tetragonal molybdenum pentoxide (Mo₂O₅) (space group #85)
functional: r2SCAN+U
magnetization M: 0.0 μB/atom

monoclinic SrMg₂Ga₂N₄ (space group #8)
functional: r2SCAN
magnetization M: 0.0 μB/atom

AsN9 (space group P21/c)
functional: r2SCAN+rVV10
magnetization M: 0.0 μB/atom

tetragonal TbBiV₂O₈ (space group #119)
functional: HSE06
remark: 4f moments left out
magnetization M: 0.0 μB/atom

orthorhombic ScPdGa (space group #62)
functional: PBEsol
magnetization M: 0.0 μB/atom

rhombohedral Sr₅Al₉ (space group #166)
functional: r2SCAN
magnetization M: 0.0 μB/atom

cubic MgAg₂Zn (space group #225)
functional: r2SCAN+rVV10
magnetization M: 0.0 μB/atom

tetragonal PbZrO₄ (space group #88)
functional: r2SCAN+rVV10
magnetization M: 0.0 μB/atom

rhombohedral ZnPbBiSb (space group #160)
functional: r2SCAN+rVV10
magnetization M: 0.0 μB/atom

Pt5Se8 (space group F-43m)
functional: r2SCAN
magnetization M: 0.0 μB/atom

orthorhombic trinickel boride (Ni₃B) (space group #62)
functional: r2SCAN
magnetization M: 0.0 μB/atom

Er2FeCo2 (space group Cmce)
functional: r2SCAN
remark: 4f moments left out
magnetization M: 0.0 μB/atom

cubic Zr₃Zn₃N (space group #227)
functional: r2SCAN
magnetization M: 0.0 μB/atom

Ba7Cu24ScO32 (space group Cm)
functional: r2SCAN+U
remark: the magnetic order is undecided
magnetization M: 0.1 μB/atom

trigonal Ir₂GaGe₂ (space group #164)
functional: r2SCAN
magnetization M: 0.0 μB/atom

Er5Rh2O12 (space group C2/m)
functional: r2SCAN
remark: 4f moments left out; the magnetic order is undecided
magnetization M: 0.2 μB/atom

monoclinic Li₂Cu₂ZrSe₄ (space group #12)
functional: r2SCAN+rVV10
magnetization M: 0.0 μB/atom

monoclinic Y₂Si₃O₃N₄ (space group #4)
functional: r2SCAN
magnetization M: 0.0 μB/atom

orthorhombic Mg₄PdGa₃ (space group #25)
functional: r2SCAN
magnetization M: 0.0 μB/atom

monoclinic KLiSi₂O₅ (space group #4)
functional: r2SCAN+rVV10
magnetization M: 0.0 μB/atom

trigonal BiMg₈In₇Se₁₆S₄ (space group #156)
functional: HSE06+D3
magnetization M: 0.0 μB/atom

CsAsTeO6 (space group P312)
functional: HSE06
magnetization M: 0.0 μB/atom

orthorhombic hafnium monosilicide (HfSi) (space group #63)
functional: r2SCAN
magnetization M: 0.0 μB/atom

monoclinic LiPH₂S₂ (space group #12)
functional: r2SCAN+D4
magnetization M: 0.0 μB/atom

Sc2TiPt3 (space group P4/mmm)
functional: r2SCAN
magnetization M: 0.0 μB/atom

monoclinic AgBi₄S₇ (space group #8)
functional: r2SCAN+rVV10
magnetization M: 0.0 μB/atom

tetragonal Th₅PSe₄ (space group #139)
functional: r2SCAN+rVV10
magnetization M: 0.0 μB/atom

monoclinic yttrium oxyhydroxide
functional: r2SCAN
magnetization M: 0.0 μB/atom

tetragonal Ag₂CuAsSe₄ (space group #82)
functional: r2SCAN
magnetization M: 0.0 μB/atom

SiTe3 (space group P21/c)
functional: r2SCAN
magnetization M: 0.0 μB/atom

monoclinic RbNb(PO₄)₂ (space group #12)
functional: HSE06
magnetization M: 0.0 μB/atom

TaV₂ Laves phase (space group #227)
functional: r2SCAN
magnetization M: 0.0 μB/atom